Compound	Space group	Case	Functional	Remark	Result
Ca6PdAu5	C2/m	Sr substituting for Ca (next to 6 Au and 2 Pd), 1 in 18	hybrid DFT (HSE06)	-	N(E) within ~0.4 eV of E$_F$ 0.497 states/eV per atom
YZrIr intermetallic	P31m, trigonal	neutral Ir interstitial ($\mathrm{Ir_{i}}$), periodic cell with 27 atoms	HLE17	-	N(E) within ~0.4 eV of E$_F$ 0.985 states/eV per atom
hafnium ruthenium cobalt boride HfRuCo$_2$B	P2/m, monoclinic	Al on the B site ($\mathrm{Al_{B}}$), site fraction 1/6	DFT (PBEsol)	doubtful: the average over energy may be far from the value at the Fermi level itself, and can even change the other way	N(E) within ~0.4 eV of E$_F$ 0.538 states/eV per atom; spin polarization ratio near the Fermi energy -27.06 %
chromium titanium hafnium nitride CrTiHfN$_3$	P3m1, trigonal	neutral Cr-site vacancy ($\mathrm{V_{Cr}}$), periodic cell with 24 atoms	vdW-DF2	not the ground state	N(E) within ~0.4 eV of E$_F$ 0.351 states/eV per atom; spin polarization ratio near the Fermi energy -8.65 %; total spin magnetic moment of the cell 5.732 μB; largest local magnetic moment (spin contribution) 2.256 μB